Computed values

* Ba2Mg15Al2 (R-3m): r2SCAN theoretical density 2.37 g/cm3, energy relative to the most stable decomposition products 26 meV atom⁻¹, atomisation energy per atom 2.01 eV per atom, density of states at the Fermi energy 0.32 per eV per atom
* RbK2Au7 (Cmmm): r2SCAN theoretical density 9.47 g/cm3, energy relative to the most stable decomposition products 11 meV atom⁻¹, atomisation energy per atom 2.95 eV per atom, density of states at the Fermi energy 0.20 per eV per atom
* nickel(II) sulfide (P4_2/m, tetragonal): r2SCAN theoretical density 5.22 g/cm3, atomisation energy per atom 4.23 eV per atom, density of states at the Fermi energy 0.06 per eV per atom [experimental value: NiS (millerite, R3m): density = 5.4 g/cm³ (specific gravity of mineral); NiS (phase not stated): cohesive energy = 797 kJ/mol (heats of formation)]
* VTcCl6 (P31c, trigonal): r²SCAN+rVV10 theoretical density 3.45 g/cm3, energy relative to the most stable decomposition products 22 meV atom⁻¹, atomisation energy per atom 3.79 eV per atom
* C3NI (P2_1/m, monoclinic): r²SCAN+rVV10 theoretical density 2.86 g/cm3, energy relative to the most stable decomposition products 864 meV atom⁻¹, atomisation energy per atom 5.02 eV per atom
* cubic BaCl2 (Fm-3m): PBE theoretical density 3.45 g/cm3, energy relative to the most stable decomposition products -2636 meV atom⁻¹, atomisation energy per atom 4.22 eV per atom [experimental value: BaCl2 (Pnma): density = 3.89 g/cm³ (298 K), cohesive energy = 304.6 kcal/mol]
* PbBeO3 (R-3c, rhombohedral): r2SCAN theoretical density 7.75 g/cm3, energy relative to the most stable decomposition products 97 meV atom⁻¹, atomisation energy per atom 4.70 eV per atom
* CsMn3CoP3 (Pmm2, orthorhombic): r2SCAN theoretical density 4.70 g/cm3, energy relative to the most stable decomposition products 111 meV atom⁻¹, atomisation energy per atom 3.71 eV per atom, density of states at the Fermi energy 0.36 per eV per atom
* RbKCr2Se2 (P4mm, tetragonal): r2SCAN theoretical density 4.11 g/cm3, energy relative to the most stable decomposition products 192 meV atom⁻¹, atomisation energy per atom 3.01 eV per atom, density of states at the Fermi energy 0.05 per eV per atom
* potassium nitride (P4/mmm, tetragonal): r2SCAN theoretical density 1.23 g/cm3, energy relative to the most stable decomposition products 485 meV atom⁻¹, atomisation energy per atom 1.43 eV per atom, density of states at the Fermi energy 0.09 per eV per atom
* CaV2O6 (C2/m): r²SCAN+rVV10 theoretical density 3.27 g/cm3, atomisation energy per atom 6.08 eV per atom
* HB2O2 (I-42d, tetragonal): PBE theoretical density 0.56 g/cm3, energy relative to the most stable decomposition products 143 meV atom⁻¹, atomisation energy per atom 5.66 eV per atom
* NaMgSiAs4P (I-4, tetragonal): r2SCAN theoretical density 3.62 g/cm3, atomisation energy per atom 3.04 eV per atom
* Rb4N5(N3)I2 (Pmm2, orthorhombic): r²SCAN+rVV10 theoretical density 3.38 g/cm3, atomisation energy per atom 3.72 eV per atom
* Tl3Al2F9 (P-3m1, trigonal): r2SCAN theoretical density 6.64 g/cm3, energy relative to the most stable decomposition products 83 meV atom⁻¹, atomisation energy per atom 4.51 eV per atom
* Nb2SeI5 (Cc, monoclinic): r²SCAN+rVV10 theoretical density 5.61 g/cm3, energy relative to the most stable decomposition products 60 meV atom⁻¹, atomisation energy per atom 3.59 eV per atom